DFT results

| compound | symmetry | case | method | remark | result |
|---|---|---|---|---|---|
| Cu$_{3}$Ag$_{3}$In$_{2}$ | No. 166 | -3% biaxial strain parallel to (10-10) | DFT (r2SCAN) | doubtful: the k-mesh, or the interpolation on it, may be too coarse | DOS near E$_{F}$ (about ±0.2 eV) 0.274 states/eV per atom |
| Sr$_{2}$NiAg | No. 194 | with the lattice vectors of Sr$_{2}$NiCu | r2SCAN+rVV10 | - | DOS near E$_{F}$ (about ±0.2 eV) 0.747 states/eV per atom |
| Au$_{2}$AlBO$_{4}$ | No. 82 | with the lattice vectors of Ag$_{2}$AlBO$_{4}$ | TPSS | - | DOS near E$_{F}$ (about ±0.2 eV) 0.471 states/eV per atom |
| B1 ZnTe | - | - | DFT (LDA) | - | DOS near E$_{F}$ (about ±0.2 eV) 0.542 states/eV per atom; mean Fermi velocity ⟨v$_{F}$⟩ 6.425 10⁵ m/s |
| A15 V$_{3}$Ge | - | under uniaxial strain of +3% in the [110] direction | TM | - | DOS near E$_{F}$ (about ±0.2 eV) 1.393 states/eV per atom |
| Sc$_{2}$GeCl$_{2}$ | No. 166 | - | vdW-DF-C09 | - | DOS near E$_{F}$ (about ±0.2 eV) 0.264 states/eV per atom |
| ScWMo$_{4}$ | No. 12 | under uniaxial strain of +2% in the [001] direction | WC | - | DOS near E$_{F}$ (about ±0.2 eV) 0.710 states/eV per atom |
| MgHg$_{2}$ZnTe$_{4}$ | No. 160 | - | DFT (LDA) | - | DOS near E$_{F}$ (about ±0.2 eV) 0.466 states/eV per atom |
| Mn$_{4}$NiIn$_{5}$ | No. 123 | - | v2-sregTM | - | DOS near E$_{F}$ (about ±0.2 eV) 0.673 states/eV per atom; spin polarisation in the vicinity of the Fermi level -44.38 %; largest local magnetic moment (spin contribution) 3.502 μ_B |
| WTiSe$_{4}$ | No. 65 | - | GFN1-xTB (tight binding) | - | DOS near E$_{F}$ (about ±0.2 eV) 1.438 states/eV per atom |
| Cu$_{2}$HgSnS$_{2}$Te$_{2}$ | No. 42 | - | DFT-PBEsol | - | DOS near E$_{F}$ (about ±0.2 eV) 0.118 states/eV per atom |
| HfPdBi | No. 189 | - | LAK | - | DOS near E$_{F}$ (about ±0.2 eV) 0.745 states/eV per atom |
| ScTaCoSi$_{2}$ | No. 12 | +1% biaxial strain parallel to (010) | DFT-PBEsol | - | DOS near E$_{F}$ (about ±0.2 eV) 0.700 states/eV per atom; E$_{strain}$ 2.512 meV/atom; mean in-plane stress σ$_{∥}$ (positive = tensile) 2.706 GPa |
| Au$_{4}$AgAl | No. 12 | - | DFT-PBEsol | - | DOS near E$_{F}$ (about ±0.2 eV) 0.309 states/eV per atom |
| CdTa2Mo | P4/mmm | - | DFT (LDA) | doubtful | DOS near E$_{F}$ (about ±0.2 eV) 0.370 states/eV per atom; mean Fermi velocity ⟨v$_{F}$⟩ 3.428 10⁵ m/s |
| Ni3Au | P63/mmc | on the lattice of Ni3In | DFT-PBEsol | - | DOS near E$_{F}$ (about ±0.2 eV) 1.883 states/eV per atom; spin polarisation in the vicinity of the Fermi level -77.32 %; G$_{H}$ 45.94 GPa; polycrystalline Young's modulus (Hill) 126.6 GPa; single-crystal elastic constant C11 218.7 GPa; single-crystal elastic constant C12 151.7 GPa |
| V$_{2}$MoSn | No. 40 | - | BEEF-vdW | doubtful: the average over energy may be far from the value at the Fermi level itself, and can even change the other way | DOS near E$_{F}$ (about ±0.2 eV) 0.649 states/eV per atom |
| Ge$_{2}$MnReO$_{6}$ | No. 225 | - | DFT-PBEsol | doubtful | DOS near E$_{F}$ (about ±0.2 eV) 0.470 states/eV per atom; spin polarisation in the vicinity of the Fermi level 11.58 %; largest local magnetic moment (spin contribution) 2.525 μ_B |
| WNb$_{5}$Al$_{2}$ | No. 115 | - | DFT-PBEsol | - | DOS near E$_{F}$ (about ±0.2 eV) 1.306 states/eV per atom |
| TiPdGe | No. 189 | under uniaxial strain of +0.8% in the [0001] direction | r2SCAN+SOC | - | DOS near E$_{F}$ (about ±0.2 eV) 0.505 states/eV per atom; E$_{strain}$ 0.469 meV/atom; applied uniaxial stress (σ > 0 for tension) 0.880 GPa |
| Cu$_{3}$Se$_{2}$ | No. 155 | at p = 8 GPa | HISS | - | DOS near E$_{F}$ (about ±0.2 eV) 0.398 states/eV per atom |
| IrCo$_{2}$PdSi$_{4}$ | No. 47 | - | DFT (r2SCAN) | - | DOS near E$_{F}$ (about ±0.2 eV) 0.484 states/eV per atom |
| HfTiNbGa | No. 99 | - | DFT (LDA) | - | DOS near E$_{F}$ (about ±0.2 eV) 0.974 states/eV per atom; mean Fermi velocity ⟨v$_{F}$⟩ 3.402 10⁵ m/s |
| TiV$_{2}$SSe$_{5}$ | No. 156 | - | DFT (LDA) | - | DOS near E$_{F}$ (about ±0.2 eV) 0.577 states/eV per atom; spin polarisation in the vicinity of the Fermi level 8.13 %; largest local magnetic moment (spin contribution) 0.813 μ_B |
| Hf$_{8}$Mo | No. 139 | with the lattice vectors of Ta$_{8}$Mo | hybrid DFT (HSE06) | - | DOS near E$_{F}$ (about ±0.2 eV) 0.987 states/eV per atom |
| TaVS2Se2 | R3m | on the lattice of TaMoS2Se2 | rMS-RPBEl | - | DOS near E$_{F}$ (about ±0.2 eV) 0.468 states/eV per atom; spin polarisation in the vicinity of the Fermi level 1.53 %; largest local magnetic moment (spin contribution) 1.060 μ_B |
| La$_{2}$TeS | No. 166 | - | PBEsol+SOC | - | DOS near E$_{F}$ (about ±0.2 eV) 0.391 states/eV per atom |
| WSnTe$_{4}$ | No. 8 | - | hybrid DFT (HSE06) | - | DOS near E$_{F}$ (about ±0.2 eV) 0.409 states/eV per atom |
| CdPd$_{2}$Zn | No. 225 | - | rMS-RPBEl | - | DOS near E$_{F}$ (about ±0.2 eV) 0.417 states/eV per atom; mean Fermi velocity ⟨v$_{F}$⟩ 7.711 10⁵ m/s |
| V$_{6}$CuTeSe | No. 174 | with the lattice vectors of Ti$_{6}$CuTeSe | DFT (r2SCAN) | - | DOS near E$_{F}$ (about ±0.2 eV) 0.968 states/eV per atom |
| ordered NbS₀.₅Se₀.₅Te | P3m1 | - | rev-vdW-DF2 | - | DOS near E$_{F}$ (about ±0.2 eV) 0.932 states/eV per atom; single-crystal elastic constant C11 125.5 GPa; single-crystal elastic constant C12 35.34 GPa; single-crystal elastic constant C13 18.00 GPa; single-crystal elastic constant C33 45.89 GPa; single-crystal elastic constant C44 -8.11 GPa |
| YSc$_{2}$GaC | No. 123 | - | DFT (r2SCAN) | - | DOS near E$_{F}$ (about ±0.2 eV) 0.153 states/eV per atom; G$_{H}$ 82.94 GPa; polycrystalline Young's modulus (Hill) 194.1 GPa; single-crystal elastic constant C11 221.2 GPa; single-crystal elastic constant C12 48.24 GPa; single-crystal elastic constant C13 29.73 GPa |